Calculated properties

1. 4H-SiC (P63mc), P on Si's site next to interstitial H, 4H polytype, charge +1, spin 1/2, on the hexagonal site of Si, about C3v symmetry: r2SCAN on HSE06 geometries (remark: this charge is never the stable one) total spin population on the C atoms 0.35 electrons, total spin population on the H atoms 0.04 electrons, total spin population on the P atoms 0.40 electrons, total spin population on the Si atoms 0.21 electrons
2. dissociative ionization of gaseous InFBr2 into InFBr + Br⁺ + 2 e⁻ by electron impact: CCSD(T)//ωB97X-D3(BJ) (remark: not checked against measurements) thermochemical threshold at 0 K 14.82 eV
3. the reaction BN(C(CH3)(NCH3))(CH3)* → Me-amd* + B* on Ni(111), Me-amd: N,N'-dimethylacetamidinate: rev-vdW-DF2 (remark: this method missed its lab check) forward barrier E_a,fwd, referenced to the adsorbed reactant 1.74 eV
4. dissociation of adsorbed CH3C(O)2CHC(CH)O into adsorbed CH3C(O)2CC(CH)O and H on Ru(10-15): r2SCAN+rVV10//rev-vdW-DF2 (remark: the same calculation in rev-vdW-DF2 missed its lab check) forward barrier E_a,fwd, referenced to the adsorbed reactant 0.52 eV
5. amorphous TiO2, reaction Ti-O + NH3 → Ti-NH2 + H-O of one molecule with one Ti-O bond, at one 1.79 Å bond picked for a low product, with the attacked Ti bonded to 5 O, and the leaving O to 2 Ti at an angle of 138° to the bond: r2SCAN+rVV10 (remark: this method missed its lab check on reaction energies; a learned potential made the glass; other bonds change too; the search is unsure in glasses with a metal; the attacked bond doesn't fully break) G(products) − G(reactants) at 25 °C with each gas at 1 bar 0.22 eV, G(products) − G(reactants) at 400 °C with each gas at 1 bar 0.85 eV, G(products) − G(reactants) at 900 °C with each gas at 1 bar 1.66 eV
6. the reaction SiBr* → Br* + Si* on Si-terminated tetragonal WSi2(112): harmonic transition-state theory on optB88-vdW//rev-vdW-DF2 (remark: the same calculation in rev-vdW-DF2 missed its lab check on barriers) log₁₀ of the forward rate constant k_f (s⁻¹) at 200 °C 10.3, log₁₀ of the forward rate constant k_f (s⁻¹) at 300 °C 10.7, log₁₀ of the forward rate constant k_f (s⁻¹) at 400 °C 10.9, log10(k_rev/s⁻¹) at 300 °C, per site at unit coverages 5.7
7. bare Cu(111), C atom (bonded to 3 H and Al; one of 2 alike) of intact adsorbed AlHMe2, coverage 1.14 per nm²: PBEsol ΔSCF on r2SCAN+rVV10 geometries (remark: not checked against measurements) core-level C 1s binding-energy shift (relative to C bonded to 3 H and Al in gaseous AlHMe2, after adding the adsorbate-free surface's work function) -1.90 eV
8. the reaction CN* → C* + N* on Si/Ti-terminated Ti5Si3(0001): RPBE//rev-vdW-DF2 (remark: the program warned about an electronic state) forward barrier E_a,fwd, referenced to the adsorbed reactant 1.60 eV
9. amorphous HfO2 surface with OH at an areal density of 6.7 nm⁻², C atom (bonded to 3 H and C; the higher in binding energy of 2 such) of intact adsorbed iPrOH, surface concentration Γ = 0.84 nm⁻²: PBEsol ΔSCF on r2SCAN+rVV10 geometries (remark: not checked against measurements; one small patch, and a learned potential made the glass) core-level C 1s binding-energy shift (relative to C bonded to 3 H and C in gaseous iPrOH) -0.96 eV
10. the reaction RuH2(PF3)4* → RuH(PF3)4* + H* on Ru/Si-terminated CsCl-type RuSi(110): RPBE//rev-vdW-DF2 E_TS − E(gas-phase reactant) 1.30 eV
11. Mg/Zr co-substituted wurtzite AlN with cation-site fractions of 8.33% Mg and 8.33% Zr, 0 GPa, Al40Mg4Zr4N48 quasirandom supercell, single configuration, one polar domain: r2SCAN+rVV10 (remark: not checked against measurements) elastic constant C11 353 GPa, elastic constant C12 142 GPa, elastic constant C13 116 GPa, elastic constant C33 304 GPa, elastic constant C44 107 GPa
12. amorphous Al2O3 surface with OH at an areal density of 7.2 nm⁻², C atom (bonded to 2 O and C) of intact adsorbed tBuCOOH, surface concentration Γ = 0.90 nm⁻²: r2SCAN ΔSCF on r2SCAN+rVV10 geometries (remark: not checked against measurements; one small patch, and a learned potential made the glass; the surface is metastable, as it has a lower form) initial-state part of the C 1s shift (relative to C bonded to 2 O and C in gaseous tBuCOOH) 1.41 eV